{"compound": "4H-SiC", "space_group": "P63mc", "system": "Mg on Si's site next to Mg on Si's site, 4H polytype, charge +1, spin 5/2, on the hexagonal site of Si and the quasi-cubic site of Si, about Cs symmetry", "method": "PBEsol on HSE06 geometries", "remark": "not a gapped ground state in this method", "combined contribution of all carbon atoms to the net spin magnetisation [electrons]": 4.42, "combined contribution of all magnesium atoms to the net spin magnetisation [electrons]": 0.24, "combined contribution of all silicon atoms to the net spin magnetisation [electrons]": 0.34}